reaction Se(SH)2(g) → Se(SH)(g) + SH(g) / CCSD(T)//ωB97X-D3(BJ) (remark: not checked against measurements) / 0 K bond dissociation energy: 2.12 eV
gas-phase bond fission of SiFI3 yielding SiI3 + F / PBE0-D3(BJ)//ωB97X-D3(BJ) (remark: not checked against measurements) / 0 K bond dissociation energy: 5.87 eV